Calculated properties

r²SCAN run on LuAuAl2 (space group Cmcm) finished: V/N = 19 Å³ per atom
r²SCAN run on Bi2WO6 (space group Fmm2) finished: net magnetization = 0.0 Bohr magnetons per atom
r2SCAN+rVV10 run on Co2FeSe4 (space group C2/m) finished: crystallographic density Dx = 6.85 g/cm3, signed distance to the hull of all other phases (positive above) = 42 meV atom⁻¹, cohesive energy of the solid = 3.99 eV per atom, density of states at the Fermi level = 0.35 per eV per atom
HSE run on SrMgFeH5 (space group I4/mmm) finished: computed smallest direct gap = 1.82 eV
r²SCAN run on YAsO4 (space group P4/nbm) finished: enthalpy of formation = -2.6 eV per atom
r²SCAN run on PtGaAl (space group Cmm2) finished: V/N = 17 Å³ per atom
GGA-PBE run on Cs2TaTe3 (space group Imm2) finished: crystallographic density Dx = 5.54 g/cm3, signed distance to the hull of all other phases (positive above) = 8 meV atom⁻¹, cohesive energy of the solid = 3.51 eV per atom
r²SCAN run on Ti6ZnTe (space group Pm-3) finished: largest local moment = 0.25 μ_B, magnetization = 0.20 T, abs(P(EF)) = 9 %, energy advantage of parallel spin alignment over the best alternative arrangement = 4 meV per magnetic atom